Q: What does r2SCAN give for La2 O5 Se1 Y2 (P-3m1)?
A: The formation energy per atom is -3.55 eV atom⁻¹.

Task: estimate the r2SCAN result for C1 Hf2 Sn2 (P-3m1).
Answer: formation energy per atom -0.46 eV atom⁻¹

Task: estimate the r2SCAN+rVV10 result for Ca1 Si8 Te24 Y7 (R3).
Answer: formation energy per atom -0.87 eV atom⁻¹

Q: What does r2SCAN give for Ge1 S4 Sn1 Sr2 (Cm)?
A: The formation energy per atom is -1.41 eV atom⁻¹.

Task: estimate the r2SCAN+rVV10 result for LiSiSe2 (P2/c).
Answer: formation energy per atom -0.84 eV atom⁻¹

Task: estimate the r2SCAN result for Ag1 Au2 Ga3 O15 Sc6 (Cm).
Answer: formation energy per atom -2.74 eV atom⁻¹

Q: What does HSEsol give for CaAg7BeIn23As16Se16 (P1)?
A: The formation energy per atom is -0.47 eV atom⁻¹.

Q: What does r2SCAN give for Na12 O17 V4 (P1)?
A: The formation energy per atom is -2.24 eV atom⁻¹.

Task: estimate the r2SCAN result for Bi2 Cu1 Pb2 (P4bm).
Answer: formation energy per atom 0.11 eV atom⁻¹

Q: What does HSE06 give for Be1 Cu1 Li1 S4 Sn1 (Pc)?
A: The formation energy per atom is -0.84 eV atom⁻¹.

Task: estimate the r2SCAN+D4 result for Cd(NH3)2F2 (C2/m).
Answer: formation energy per atom -0.99 eV atom⁻¹

Q: What does r2SCAN give for InTaF6 (R-3)?
A: The formation energy per atom is -3.13 eV atom⁻¹.

Q: What does r2SCAN give for NiAsP (Cc)?
A: The formation energy per atom is -0.28 eV atom⁻¹.

Q: What does r2SCAN give for La1 Ni4 (R-3m)?
A: The formation energy per atom is -0.22 eV atom⁻¹.

Q: What does r2SCAN give for Cr1 Mn5 N2 (Cmmm)?
A: The formation energy per atom is -0.35 eV atom⁻¹.

Task: estimate the HSE06+D3 result for Ba1 Se1 Sr1 Te1 (R3m).
Answer: formation energy per atom -2.19 eV atom⁻¹

Q: What does r2SCAN give for C15 Li1 Nb12 S6 Ta6 (P-31m)?
A: The formation energy per atom is -0.82 eV atom⁻¹.

Task: estimate the r2SCAN+U result for Cs2Ba2Mn3TeO12 (P-3m1).
Answer: formation energy per atom -2.05 eV atom⁻¹

Task: estimate the r2SCAN result for Th2MoTc2CoSi4 (Ibam).
Answer: formation energy per atom -0.62 eV atom⁻¹

Task: estimate the r2SCAN result for Ba1 Ge1 Zn1 (P-6m2).
Answer: formation energy per atom -0.60 eV atom⁻¹

Q: What does HSE06 give for Hf2 O24 Sb1 Ti9 (P2)?
A: The formation energy per atom is -3.08 eV atom⁻¹.

Q: What does r2SCAN give for Cs1 N1 O2 (P4<sub>2</sub>/ncm)?
A: The formation energy per atom is -0.99 eV atom⁻¹.
As measured, Cs1 N1 O2 (cubic, Pm-3m) has a formation enthalpy of -369.4 kJ/mol (298 K).

Q: What does r2SCAN give for C5 Cr2 Ta5 (I4/mmm) (NM calculation)?
A: The formation energy per atom is -0.53 eV atom⁻¹.

Q: What does HSE06+D3 give for Pb3CdI8 (P63mc)?
A: The formation energy per atom is -0.66 eV atom⁻¹.